Crystal & Symmetry & Theory & Mean distance from Zr to its 8 nearest neighbours [Å] & Mean distance from V to its 8 nearest neighbours [Å] \\
\hline
Hf$_2$ZrVMn$_2$Si$_4$ & Cm & r2SCAN & 2.840 & 2.800 \\